First-principles data

The band of the rock of CH3 bonded to Si (the highest in wavenumber of 3 such; 3 modes per cell) at the reacting site after the step O-H* + SiMe3(NMe2) → O-SiMe3* + HNMe2 on alpha-cristobalite SiO2(101) with mixed OSiMe3/OH termination (2.4 and 2.4 groups/nm², respectively) (1.6 nm² cell) was studied in r2SCAN+rVV10 (remark: such values missed their lab check in r2SCAN+rVV10; one of several forms of this termination; the product may have lower forms), where its lowest harmonic normal-mode frequency within the band equals 852 1/cm, its upper end of the band's harmonic frequency range equals 878 1/cm, its harmonic vibrational wavenumber for light polarised along the surface normal equals 871 1/cm and its harmonic frequency for in-plane polarization equals 858 1/cm.
The band of the antisymmetric deformation of CH3 bonded to C (mixed with the scissor of CH2 bonded to C and N; 2 modes per cell) at the reacting site after the step N-Hf(NH2)(NEtMe)2* + NH3 → N-Hf(NH2)2(NEtMe)* + HNEtMe (earlier: Hf(NEtMe)4 binds at N-H and loses NEtMe as HNEtMe, then NH3 replaces the grafted group's NEtMe with NH2, releasing HNEtMe) on β-Si3N4(0001) with 6.0 NH2/nm² and 6.0 NH/nm² (1.5 nm² cell) was studied in r2SCAN+rVV10 (remark: such values missed their lab check in r2SCAN+rVV10; the product may have lower forms), where its lowest harmonic normal-mode frequency within the band equals 1470 1/cm and its upper end of the band's harmonic frequency range equals 1502 1/cm.